Q: What does HISS give for an O vacancy–H complex in the interface region of Al2O3 on the As-terminated (001) surface of GaAs (1.8 Å into the amorphous Al2O3 from interface 1, the upper (001) face of GaAs terminated in arsenic, against Al2O3) (remark: one site in one model; the same calculation in HSE06 missed its lab check)?
A: The energy of the +1/-1 transition level relative to the valence-band edge of GaAs is 0.53 eV.